vdW-DF-cx run on WSTe (space group R3m) finished: conduction-band effective mass = 0.47 m_0
r2SCAN+D4+SOC run on Zn3P2 (space group Ia-3) (remark: doubtful) finished: conduction-band effective mass = 0.26 m_0
rev-vdW-DF2 run on h-BN, uniaxial strain ∥ [112̄0]: +1% finished: conduction-band effective mass = 0.53 m_0
rVV10 run on Ge2In2O5 (space group P-3m1) finished: conduction-band effective mass = 0.16 m_0
PBE run on tetragonal ScGaP₂O₈ (space group P4̄), -2% isotropic strain within the (001) plane finished: conduction-band effective mass = 0.69 m_0
PBEsol run on monoclinic ordered ZnGe₀.₅Si₀.₅N₂ (space group Pc), +1.5% isotropic strain within the (010) plane finished: conduction-band effective mass = 0.25 m_0
rSCAN run on 2H-SiC (space group P63mc), -1% uniaxial strain along [0001] finished: conduction-band effective mass = 0.35 m_0; vs experimental value: unstrained SiC (α, wurtzite, P63mc): electron mass = 0.6 m_e
LDA run on trigonal Cd₃PbS₃Se (space group P3m1) finished: conduction-band effective mass = 0.25 m_0
LDA run on cubic perovskite CaHfO3 (space group Pm-3m), at 9 GPa finished: conduction-band effective mass = 0.45 m_0
PBEsol run on trigonal K₃Sb₂Cl₉ (space group P321) finished: conduction-band effective mass = 0.92 m_0
LAK run on phosgenite-type Pb₂CO₃Br₂, at p = 2.5 GPa finished: conduction-band effective mass = 0.53 m_0
PBE run on monoclinic NaSb (space group P2₁/c), uniaxial strain ∥ [100]: -1.5% finished: conduction-band effective mass = 0.24 m_0
PBEsol run on orthorhombic ZrSnSi₂O₈ (space group Immm) finished: conduction-band effective mass = 0.36 m_0
SCAN run on orthorhombic ordered Hf₀.₇₅Ti₀.₂₅O₂ (space group Cmmm) finished: conduction-band effective mass = 1.48 m_0
TASK run on GeSc2Se2Te2 (space group I-4m2), -1.2% biaxial strain in the (001) plane finished: conduction-band effective mass = 0.51 m_0
PBE run on monoclinic Sc₃Ga₂AlN₆ (space group Cm), at the lattice parameters of In₃Ga₂AlN₆ finished: conduction-band effective mass = 0.29 m_0
WC run on ZnAl2S4 (space group Fd-3m) finished: conduction-band effective mass = 0.42 m_0
PBEsol run on trigonal InSc₃Al₂N₆ (space group P3m1) finished: conduction-band effective mass = 0.34 m_0
PBE run on Sn3GeO8 (space group C2/m), -2.4% uniaxial strain along [010], other dimensions held finished: conduction-band effective mass = 0.20 m_0
PBE run on tetragonal BaSnHf₂O₆ (space group P4/mmm) (remark: doubtful) finished: conduction-band effective mass = 0.85 m_0
PBEsol run on tetragonal Ca₃O₂Se (space group I4/mmm) finished: conduction-band effective mass = 0.34 m_0
PBEsol run on CdSiCS (space group P3m1), -1.5% uniaxial strain along [0001], other dimensions held finished: conduction-band effective mass = 0.32 m_0
rSCAN run on rhombohedral HfSiC₂ (space group R3m) (remark: doubtful) finished: conduction-band effective mass = 0.60 m_0
WC run on MgZn5O6 (space group Cm) finished: conduction-band effective mass = 0.18 m_0